Simulation summary

orthorhombic AlIrCoTa (No. 47), in the TaRuIrAl lattice by HSE06 => magnetization M 0.4 μB/atom
tetragonal GaCo2Sc3 (No. 123), [001] axis strained uniaxially by -3.6% by r²SCAN+SOC => magnetization M 0.2 μB/atom
tetragonal AuRh2Co (No. 119) by rMS-RPBEl => magnetization M 1.0 μB/atom
monoclinic NiPSe3 (No. 12), (001) biaxial strain, ε = +3.6% by rVV10 (remark: not the ground state) => magnetization M 0.3 μB/atom
trigonal SnCo2MnSc2 (No. 164) by LDA => magnetization M 0.6 μB/atom
monoclinic SnMnNa2STe3 (No. 8) by r2SCAN => magnetization M 0.6 μB/atom
trigonal CoBaSiO6 (No. 149) by MN15-L (remark: not the ground state) => magnetization M 0.3 μB/atom
hexagonal Ir3EuB2 (No. 191) by AM05+U => magnetization M 1.2 μB/atom
Ca4Fe (Pm-3m), on the lattice of Ca4Pt by r2SCAN => magnetization M 0.5 μB/atom
trigonal WMnBaO6 (No. 149), [11-20] axis strained uniaxially by +2% by HSEsol => magnetization M 0.3 μB/atom
B2 FeCo, (110) biaxial strain, ε = +1.2% by HSE06 => magnetization M 2.5 μB/atom [lab value: unstrained FeCo (Pm-3m): saturation moment per atom 2.5 μB (0 K)]
rhombohedral CrBaF6 (No. 166), (0001) biaxial strain, ε = -1% by MVS => magnetization M 0.2 μB/atom
rhombohedral CrCuSe2 (No. 160) by HSE12s => magnetization M 0.8 μB/atom
rhombohedral AlFeBiLaO6 (No. 146) by PBEsol (remark: not the ground state) => magnetization M 0.5 μB/atom
tetragonal SnIrCoSc3 (No. 139) by LDA => magnetization M 0.0 μB/atom
orthorhombic Mn5Si (No. 65), at 4 GPa by AM05 => magnetization M 0.5 μB/atom
rhombohedral AuCo3Ca2 (No. 166), (10-10) biaxial strain, ε = -1% by LDA => magnetization M 0.6 μB/atom
V3S3SeTe2 (Cm), on the lattice of Mo3S3SeTe2 by rVV10 => magnetization M 0.3 μB/atom
cubic Co2Ge (No. 225) by HSE06 (remark: doubtful) => magnetization M 0.4 μB/atom
tetragonal Co2VTiSb2 (No. 115) by optB86b-vdW => magnetization M 0.2 μB/atom
hexagonal Cu3Ni2Sr (No. 191), in the SrNi2Zn3 lattice by WC => magnetization M 0.0 μB/atom
Ni5PdCu2 (I4/mmm) by r2SCAN => magnetization M 0.4 μB/atom
hexagonal Zn2Ni3Ca (No. 191), in the CaNi3Al2 lattice by TASK => magnetization M 0.0 μB/atom
orthorhombic Cu2Si2S3O3 (No. 25) by r²SCAN+SOC => magnetization M 0.1 μB/atom
tetragonal PdCoNbSi2 (No. 119) by r²SCAN+SOC => magnetization M 0.2 μB/atom
rhombohedral ErAgS2 (No. 166), in the KErS2 lattice by HSEsol => magnetization M 0.8 μB/atom
Mg3NiO4 (Pm-3m), +1.5% uniaxial strain along [110] by SCAN+rVV10 => magnetization M 0.0 μB/atom
tetragonal ZnRh2Cu (No. 119) by HISS => magnetization M 0.3 μB/atom
FeCd2 (Cmcm) by rMS-RPBEl => magnetization M 0.9 μB/atom
ScCo4Zn (F-43m) by rev-vdW-DF2 => magnetization M 0.7 μB/atom
hexagonal VTa2C (No. 194), in the Ta2AlC lattice by HSE06 => magnetization M 0.6 μB/atom
monoclinic NiNaO2 (No. 14), +3% shear deformation between [100] and [010] by PBEsol => magnetization M 0.2 μB/atom